Simulation summary

Formula & Case & Functional & Remark & Result \\
\hline
amorphous SiO2 with 4.1 OH per nm² & surface Si atom (bonded to 3 O, and to C of the adsorbate; 1.2 Å below the adsorbate-free surface's top heavy atom) beside reacted C2H2 (inserted into a surface Si-O bond), coverage 0.69 per nm² & r2SCAN ΔSCF on r2SCAN+rVV10 geometries & its lab check passed, but had no case like this; one small patch, and a learned potential made the glass; the surface is metastable, as it has a lower form; other products may be lower & Si 2p3/2 binding energy (referenced to the vacuum level of the adsorbate-free surface, calibrated to one measured line) 108.31 eV; binding energy offset of the silicon 2p3/2 photoemission peak from the substrate's own peak -0.55 eV; Si 2p3/2 initial-state shift vs. the substrate line -0.54 eV; final-state component of the Si 2p3/2 CLS (referenced to the substrate line) -0.01 eV \\
unpassivated silicon (100) in the p(2×2) tilted-dimer structure & surface Si atom (bonded to 3 Si, and to O of the adsorbate; 0.3 Å below the adsorbate-free surface's top heavy atom) beside reacted MoOCl4 (split into Cl2MoO (on Si) and 2 × Cl (on Si)), 0.85 nm⁻² coverage & PBEsol ΔSCF on r2SCAN+rVV10 geometries & its lab check passed, but had no case like this; other products may be lower & Si 2p3/2 binding energy (referenced to the vacuum level of the adsorbate-free surface, calibrated to one measured line) 105.48 eV; binding energy offset of the silicon 2p3/2 photoemission peak from the substrate's own peak 1.14 eV \\
bare Pnma-NiSi(010) (shortest cell edge along b) & surface Si atom (bonded to 4 Ni, and to N of the adsorbate; 0.2 Å above the adsorbate-free surface's top heavy atom) beside intact adsorbed N2O, 0.89 nm⁻² coverage & r2SCAN ΔSCF on r2SCAN+rVV10 geometries & its lab check passed, but had no case like this; the thin slab distorts; the surface is metastable, as it has a lower form; at best metastable, as a reacted form is lower; a bond of the surface opens & Fermi-referenced Si 2p3/2 XPS binding energy calibrated to a single measured peak 99.60 eV; binding energy offset of the silicon 2p3/2 photoemission peak from the substrate's own peak 0.03 eV; Si 2p3/2 initial-state shift vs. the substrate line 0.14 eV; final-state component of the Si 2p3/2 CLS (referenced to the substrate line) -0.11 eV \\
bare CoSi2(111), ending in a Si-Co-Si trilayer & - & r2SCAN ΔSCF on r2SCAN+rVV10 geometries & its lab check passed, but had no case like this & Si 2p3/2 XPS peak position in the bulk (interior line, binding energy from the Fermi level, calibrated to one measured peak) 99.39 eV \\